When an O atom (bonded to 3 In; 2.81 Å from the defect) at an O vacancy (charge 0; the missing O was bonded to 3 In; nearest metals In at 1.5 Å, In at 1.9 Å, In at 2.9 Å, In at 3.5 Å and In at 3.7 Å) in amorphous indium gallium zinc oxide with an atomic ratio of In:Ga:Zn = 4:1:1 is calculated with DFT-r2SCAN (remark: not checked against measurements; a learned potential made the glass; the structure isn't a minimum in HSE06; with the core hole its sign may differ), the O 1s binding energy shift without final-state effects, relative to the O average in the defect-free film is -0.36 eV and the O 1s binding energy shift in the initial-state approximation, relative to the same atom without the defect is -0.01 eV. When gaseous WClBr4⁻ (triplet, anion of: tetrabromochlorotungsten) is calculated with PBE0-D3(BJ)//ωB97X-D3(BJ) (remark: the singlet is spin-contaminated, so the true gap is probably about twice this), the E(singlet) − E(triplet) is 0.34 eV. When a single Cl atom on AlN(0001) whose outermost Al atoms carry NH2 (75%) and NH3 (25%) (coverage of 1.00 × 10¹⁴ cm⁻²) is calculated with ωB97M-V//r2SCAN+rVV10 (remark: not checked against measurements; the slab has an unscreened polarization field), the Ead (negative values indicate attraction to the surface) is -0.97 eV and the adsorption energy using one-half the total energy of free Cl2 as the zero is 0.28 eV. When antipolar orthorhombic (Pbca) Hf0.5Zr0.5O2 with Cd on 9.38% of the cation sites and compensating vacancies on 4.69% of the O sites (stress-free, one quasi-random Zr15Hf14Cd3O61 cell) is calculated with DFT-r2SCAN (remark: not checked against measurements; the polar phase is strongly distorted; a more distorted form of the stress-free polar phase is lower), the energy difference from the polar Pca2_1 phase, E − E(Pca2_1) is -22.8 meV per formula unit. When HCOOH* dissociation to CHOH* + O* on O/Mo(110) with an initial coverage of 6.2 O atoms/nm² (surface cell area 1.12 nm²) is calculated with optB88-vdW//rev-vdW-DF2 (remark: not checked against measurements; the layer rearranges into a higher form than its reference, and a lower one may exist), the ΔE_rxn (species adsorbed separately) is -1.06 eV. We ran DFT-HSE06 on the Al_Ga-F_i associate in monoclinic InGaZnO4 (P2/m) (Ga and Zn ordered in rows, charge +2, spin 3/2, about C1 symmetry, nucleus: Zn with 4 O at 1.94 to 2.00 Å, 4.23 Å from the atom with the most spin) (remark: the isotropic part lacks core polarization) and found that its smallest-magnitude principal value of the ⁶⁷Zn hyperfine tensor is -6.89 MHz, its ⁶⁷Zn principal hyperfine coupling constant (intermediate in magnitude) is -7.90 MHz and its ⁶⁷Zn principal hyperfine coupling constant (largest in magnitude) is -8.36 MHz. When the gas-phase dissociative electron attachment e⁻ + CoCp(CO)(NH3) → CoCp(CO)⁻ + NH3 is calculated with r2SCAN-D4//ωB97X-D3(BJ) (remark: not checked against measurements; a ground state's spin is unsure), the Eth (thermochemical, 0 K) is -0.53 eV. When 2H-MoSe2 (space group P63/mmc) with As replacing 1.56% of the Se atoms (5.0×10²⁰ cm⁻³) (non-SOC calculation, bulk layered phase, ordered array of charge-neutral dopants, undoped lattice constants from r2SCAN+rVV10) is calculated with r2SCAN on r2SCAN+rVV10 geometries (remark: not checked against measurements; the sampled k-points may miss some valleys), the energy difference between the valence band edge and the Fermi level (Ev − EF) is 0.206 eV and the conduction band minimum relative to the Fermi level is 1.166 eV. We ran HISS + transition-state theory with a kT/h prefactor on a Ge dangling bond bonded to two Si atoms and one Ge atom near the interface between SiO2 and fully relaxed Si0.25Ge0.75(001) (1.4 Å into the Si0.25Ge0.75 from interface 1, total charge 0, reaction: Ge• + H2 → Ge-H + H) (remark: one path at one site in one model; the released atom ends up bonded, not free; the same calculation in HSE06 missed its lab check) and found that its log₁₀ of the forward reaction rate (s⁻¹) including zero-point energy at 125 °C is -2.7, its log₁₀ of the forward reaction rate (s⁻¹) including zero-point energy at 400 °C is 3.9, its log10 kr (s⁻¹, ZPE-corrected, T = 125 °C) is 0.6 and its log10 kr (s⁻¹, ZPE-corrected, T = 400 °C) is 5.9. We ran LAK on r2SCAN geometries on an O atom (bonded to 2 In and 1 Ga at 1.87 to 2.17 Å) in amorphous indium gallium zinc oxide with an atomic ratio of In:Ga:Zn = 3:1:2 (quenched sample no. 4, free of defects) (remark: such values missed their lab check; a learned potential made the glass) and found that its ¹⁷O C_Q is 5.12 MHz. We ran ωB97X-D3(BJ) on the gas-phase ligand exchange TiCpCl3 + Al(CH3)3 → Ti(CH3)CpCl2 + Al(CH3)2Cl and found that its change in entropy from reactants to products at 298 K and 1 bar is -11.5 J/(mol K) and its change in zero-point energy on reaction is 2.0 kJ/mol. When wurtzite AlN with Ca on 18.8% of the cation sites and compensating vacancies on 6.25% of the N sites (stress-free, one quasi-random Al39Ca9N45 cell, single domain) is calculated with r2SCAN+rVV10, the e33 (clamped-ion) is -0.26 C m⁻², the e33, ionic part is 1.53 C m⁻² and the C33 at fixed internal atomic coordinates is 363 GPa. We ran DFT-r2SCAN on an O atom (bonded to 3 Ga; 2.76 Å from the defect) at an O vacancy (charge 0; the missing O was bonded to 3 Ga; nearest metals Ga at 1.5 Å, Ga at 1.6 Å, Ga at 2.3 Å, In at 3.1 Å and Ga at 3.4 Å) in a-InGaO (In:Ga = 1:5) (remark: not checked against measurements; a learned potential made the glass; with the core hole its sign may differ) and found that its O 1s binding energy shift without final-state effects, relative to the O average in the defect-free film is -0.04 eV and its O 1s binding energy shift in the initial-state approximation, relative to the same atom without the defect is -0.07 eV. We ran DFT-r2SCAN on (Mg, Hf)-codoped w-Al0.75Sc0.25N with Mg on 8.33% and Hf on 8.33% of cation sites (fully relaxed, single Al28Sc12Hf4Mg4N48 SQS) (remark: the same calculation in r2SCAN+rVV10 missed its lab check) and found that its thickness-mode electromechanical coupling coefficient kt² is 22.6 %. When cubic Cu (Fm-3m) (relaxed [111] tensile loading at a fixed hydrostatic pressure of −2 GPa, stress and strain measured from equilibrium at that pressure) is calculated with DFT-r2SCAN (remark: not checked against measurements; approximate; only a few wavevectors were tested), the elastic-instability-limited theoretical strength (true stress) is 18.0 GPa and the tensile engineering strain at first instability is 11.7 %. When C on O's site next to Mg on Hf's site in HfO2 (Pca21) (in its lowest form at each charge) is calculated with DFT-HSE06 (remark: not checked against measurements), the hydrostatic strain-induced shift in formation energy for charge state q = +2 at ΔV/V = -1.5%, with EF at the valence band maximum is 81 meV, the hydrostatic strain-induced shift in formation energy for charge state q = +2 at ΔV/V = +1.5%, with EF at the valence band maximum is -100 meV, the ΔE_form (-2% biaxial strain, (001) plane, q = +2, EF at VBM) is 133 meV, the ΔE_form (+2% biaxial strain, (001) plane, q = +2, EF at VBM) is -195 meV, the formation energy relative to the unstrained crystal at -1% strain under [100] uniaxial stress, charge +2, Fermi energy at the valence band edge is 26 meV and the formation energy relative to the unstrained crystal at +1% strain under [100] uniaxial stress, charge +2, Fermi energy at the valence band edge is -31 meV. We ran PBE0-D3(BJ)//ωB97X-D3(BJ) on the gas-phase dissociative electron attachment e⁻ + Ta(NMe2) → Ta⁻ + NMe2 (remark: not checked against measurements; an atom's spin-orbit lowering may be too small) and found that its Eth (thermochemical, 0 K) is 3.43 eV. When the gas-phase dissociative electron attachment e⁻ + Zn(CH2tBu)Cl → Zn(CH2tBu) + Cl⁻ is calculated with r2SCAN-D4//ωB97X-D3(BJ) (remark: not checked against measurements), the Eth (thermochemical, 0 K) is 1.08 eV. We ran DFT-HSE06 on host O atom near the interface of a-SiO2 on a-InGaZnO4 (6.4 Å into the amorphous InGaZnO4 from interface 1, total charge +1, reaction: O-H → H on another O, sought towards the channel's middle) (remark: one path at one site in one model; not checked against measurements) and found that its reverse barrier is 0.31 eV. When Mg on C's site in C (Fd-3m) (charge +1, 3 unpaired electrons, no free-carrier scattering, 1e20 defects/cm³, 300 K, relaxation-time approximation) is calculated with PBEsol (partly with r2SCAN force constants) + T-matrix and Boltzmann transport (remark: the same calculation in r2SCAN missed its lab check on dopants that give free carriers; leaves out scattering by the defect's spin or reorientation; from a small supercell, whose images affect the defect strongly), the cut-off frequency below which phonon modes account for 50% of the lattice heat conduction is 9.0 THz and the phonon mean free path at 50% cumulative thermal conductivity is 310 nm. We ran CCSD(T)//PBE0-D3(BJ) on the gas-phase reaction [CuBr]2 → 2 CuBr (remark: not checked against measurements) and found that its dissociation enthalpy at 298 K is 233.8 kJ/mol. We ran r2SCAN on HSE06 geometries on the B_Si-H_i associate in beta-Si3N4 (charge -1, spin 1/2, about C1 symmetry, nucleus: Si with 4 N at 1.73 to 1.76 Å, 2.57 Å from the atom with the most spin) (remark: this charge is never the stable one) and found that its Voronoi spin population of the atom is -0.003 electrons. When the gas-phase dissociative ionization e⁻ + RhF2Cl → RhF2 + Cl⁺ + 2 e⁻ is calculated with r2SCAN-D4//ωB97X-D3(BJ) (remark: not checked against measurements), the Eth (thermochemical, 0 K) is 15.59 eV. We ran r2SCAN+rVV10//rev-vdW-DF2 on AlHI_ads → AlH_ads + I_ads on aluminum-terminated theta-phase CuAl2(001) (remark: the same calculation in rev-vdW-DF2 missed its lab check) and found that its barrier height from the adsorbed reactant to the transition state is 0.28 eV.